{"formula": "ordered Hf₀.₅Zr₀.₅GeO₄", "sg": "I4̄m2, No. 119", "xc": "PBE", "remark": "without LO-TO splitting", "highest zone-center phonon [cm⁻¹]": 861}
{"formula": "cristobalite-type boron orthophosphate", "sg": "I4̄, No. 82", "case": "+2.25% biaxial strain in the (001) plane", "xc": "r2SCAN", "remark": "without LO-TO splitting", "highest zone-center phonon [cm⁻¹]": 1136}